Computed values

(11-20)-oriented intermetallic YScPd2Ga2 surface (P-3m1, #164), d_slab = 8.8 Å
functional: WC
work function: 3.81 eV

(11-20)-oriented CSi7Sn2 surface (R3m, #160), d_slab = 5.8 Å
functional: r2SCAN meta-GGA
work function: 4.87 eV

(100)-oriented intermetallic NbW8 surface (I4/mmm, #139), d_slab = 19.0 Å
functional: DFT (PBEsol)
work function: 4.43 eV

(101)-oriented intermetallic PdTl2 surface (I4/mcm, #140), d_slab = 6.5 Å
functional: r²SCAN+SOC
work function: 3.97 eV

ytterbium copper silicide YbCu2Si2 (I4/mmm, #139), (100)-oriented surface, d_slab = 7.8 Å
functional: r²SCAN+SOC
work function: 4.16 eV

(101)-oriented intermetallic CaSc2Pt3 surface (P4/mmm, #123), d_slab = 12.4 Å
functional: DFT (PBEsol)
work function: 3.51 eV

intermetallic SrMgZn, film with its surfaces parallel to the (001) planes, thickness: approx. 8 Å, indexing: ordered cell, substitution: Eu for outermost Sr
functional: optPBE-vdW
work function: 2.64 eV

(001)-oriented intermetallic HfZr5In6 surface (Immm, #71), d_slab = 6.6 Å
functional: HSE06 hybrid DFT
work function: 3.96 eV

lead tin sulfide Pb3SnS4 (C2/m, #12), (010)-oriented surface, d_slab = 10.4 Å
functional: SCAN+rVV10
work function: 4.27 eV

(101)-oriented intermetallic Nb4VMn5 surface (P4/mmm, #123), d_slab = 8.8 Å
functional: r2SCAN meta-GGA
work function: 3.74 eV

(100)-oriented intermetallic Ni2AuZn surface (Pmmn, #59), d_slab = 10.6 Å
functional: DFT-LDA
remark: doubtful
work function: 5.05 eV

intermetallic Hf3RhPd2Al3, film with its surfaces parallel to the (10-10) planes, with a thickness of about 12 Å, orientation given in the ordered crystal's own axes
functional: r2SCAN meta-GGA
work function: 4.00 eV

manganese monoboride (MnB) (Cmcm, #63), (100)-oriented surface, d_slab = 8.7 Å
functional: PBEsol+SOC
work function: 4.33 eV

tungsten molybdenum selenide W2Mo3Se10, P replacing Se (PSe) (site 2 of 5) in a sheet, on 1 of 20 sublattice sites
functional: DFT (PBEsol)
work function: 5.33 eV

yttrium zirconium nitride YZr5N6 (C2/m, #12), (010)-oriented surface, d_slab = 9.7 Å
functional: HSE06 hybrid DFT
work function: 2.53 eV

vanadium iridium telluride V2IrTe6 (C2/m, #12), (010)-oriented surface, d_slab = 7.9 Å
functional: HSE06 hybrid DFT
work function: 4.85 eV